First-principles data

When orthorhombic ZrHgO3 (No. 62) is calculated with DFT (r2SCAN), the formation energy is -2.3 eV/atom. We ran DFT (r2SCAN) on cubic V2Ga3La3O12 (No. 230) and found that its shear modulus is 68 GPa and its Young's modulus is 178 GPa. When the (11-22) surface of CsTi2TaS6 (P-6c2) is calculated with DFT (r2SCAN), the work function is 4.2 eV. When K2SbOF5 (Cm) is calculated with r2SCAN+rVV10, the shear modulus is 17 GPa and the Young's modulus is 45 GPa. We ran the study of adsorption in HSE06+D4 (starting from r2SCAN's structures) on the (001) surface of tetragonal Zr2Ge2PS (No. 129) and found that its adsorption energy of H by HSE06+D4 is 0.79 eV, its adsorption energy of CO by HSE06+D4 is -0.61 eV and its adsorption energy of H less that of CO by HSE06+D4 is 1.40 eV. When LaCo3Al3 (P4/nmm) (compare: mixture) is calculated with RPBE, the volume in RPBE is 16.00 Å³ per atom, the formation energy in RPBE is -0.460 eV per atom and the largest moment on an atom in RPBE is 0.00 μB. When hexagonal Pd21Rh3Y8 (No. 187) is calculated with DFT (r2SCAN), the volume is 17 Å³/atom. We ran r2SCAN+rVV10 on the (100) surface of monoclinic HfMgAc2S6 (No. 14) and found that its surface energy is 0.9 J/m2. We ran DFT (r2SCAN) on the (11-1) surface of LiMgAlNb6O11 (P21/m) (remark: may be polar) and found that its surface energy is 1.6 J/m2. We ran r2SCAN+rVV10 on InAlSe2 (Pnma) and found that its density is 4.61 g/cm³, its energy above competing phases is 72 meV/atom and its cohesive energy is 3.71 eV/atom. When Ba4Fe3Cr(SO4)8 (P1) is calculated with r2SCAN+U, the shear modulus is 22 GPa and the Young's modulus is 56 GPa. When Rh2Pt4Si3 (I4/mmm) is calculated with DFT (r2SCAN), the volume is 15 Å³/atom. When tetragonal Sn4TiO6 (No. 114) is calculated with DFT-PBEsol, the bulk modulus is 28 GPa. When BaLaAlOsSiO3 (P4/nmm) is calculated with DFT (r2SCAN), the calculated band gap is 0.0 eV. We ran DFT (r2SCAN) on Sr3V2O8 (R-3) and found that its shear modulus is 39 GPa and its Young's modulus is 102 GPa. We ran r2SCAN+rVV10 on rhombohedral Sc2Te3 (scandium sesquitelluride) (No. 148) and found that its shear modulus is 28 GPa and its Young's modulus is 69 GPa. We ran hybrid DFT (HSE06) on hexagonal SnCaN2 (No. 194) and found that its formation energy is -0.4 eV/atom. We ran DFT (r2SCAN) on CsScIr5Ge2 (P4/mmm) and found that its volume is 20 Å³/atom. When rhombohedral Al3CoO6 (No. 146) is calculated with r2SCAN+U, the shear modulus is 165 GPa and the Young's modulus is 408 GPa. We ran hybrid DFT (HSE06) on trigonal Bi2SrO6 (No. 162) and found that its calculated band gap is 2.8 eV. In the lab, it shows a band gap of 1.93 eV (PbSb2O6 type). We ran hybrid DFT (HSE06) on chalcopyrite copper gallium ditelluride and found that its calculated least direct gap is 1.39 eV and its calculated band gap with spin-orbit coupling is 1.14 eV. Experimentally, it has a band gap of 1.18 eV (chalcopyrite). We ran DFT (r2SCAN) on orthorhombic CuAgBaSe2 (No. 62) and found that its density is 6.50 g/cm³, its energy above competing phases is -1 meV/atom and its cohesive energy is 3.82 eV/atom. When triclinic Na2Si4O9 (sodium tetrasilicate) (No. 2) is calculated with hybrid DFT (HSE06), the calculated least direct gap is 6.37 eV. We ran r2SCAN+rVV10 on monoclinic ReW2VZr2O16 (No. 6) and found that its formation energy is -2.6 eV/atom. We ran DFT (r2SCAN) on orthorhombic WSc2O6 (No. 19) and found that its calculated band gap is 3.5 eV. When tetragonal Cd3HgTe4 (No. 121) is calculated with r2SCAN+rVV10, the volume is 35 Å³/atom. When IrPd6Au2Zn9 (Cmmm) is calculated with DFT (r2SCAN), the bulk modulus is 159 GPa. When Na2SrGeSb2(PO4)6 (C2/c) is calculated with DFT-PBEsol, the bulk modulus is 46 GPa. We ran DFT (r2SCAN) on BaNi20N4 (P4/mmm) and found that its density is 7.52 g/cm³, its energy above competing phases is 79 meV/atom, its cohesive energy is 4.57 eV/atom and its states at Fermi level is 0.81 per eV per atom. We ran r2SCAN+rVV10 on orthorhombic PtRb6Te2 (No. 71) and found that its formation energy is -0.8 eV/atom. When SrReO4 (Cmcm) is calculated with DFT (r2SCAN) (remark: the magnetic order is undecided), the magnetic moment is 0.0 μB/atom. We ran DFT (r2SCAN) on the (101) surface of tetragonal Pt4Ge (No. 87) and found that its surface energy is 1.1 J/m2.